Simulation summary

Q: What does hybrid DFT (HSE06) give for monoclinic ordered Rb$_{0.4}$Na$_{0.6}$Br (C2/m, No. 12) (+1% uniaxial strain along [001], other dimensions held)?
A: The theoretical bandgap is 5.17 eV.

Task: estimate the PBEsol+DMFT result for NbSe (P-6m2) (on the lattice of NbS).
Answer: theoretical bandgap 0.00 eV

Task: estimate the hybrid DFT (HSE06) result for trigonal O6 Pb2 Zr1 (P$\bar{3}$m1, No. 164).
Answer: theoretical bandgap 0.91 eV

Task: estimate the DFT (r2SCAN) result for cubic Ru11 Si5 (Pm$\bar{3}$m, No. 221) (on the lattice of Fe11Si5).
Answer: theoretical bandgap 0.00 eV

Q: What does hybrid DFT (HSE06) give for rhombohedral Ba3 F18 Ge1 Sn2 (R32, No. 155)?
A: The theoretical bandgap is 7.95 eV.

Q: What does hybrid DFT (HSE06) give for a free-standing 2D crystal of ordered W$_{0.75}$Mo$_{0.25}$S$_{1.75}$Se$_{0.25}$?
A: The theoretical bandgap is 2.17 eV.

Q: What does hybrid DFT (HSE06) give for monoclinic Ge1 Hg1 Te1 (C2/m, No. 12)?
A: The theoretical bandgap is 0.00 eV.

Q: What does hybrid DFT (HSE06) give for cubic Ga1 Pd2 Zr1 (Fm$\bar{3}$m, No. 225)?
A: The theoretical bandgap is 0.00 eV.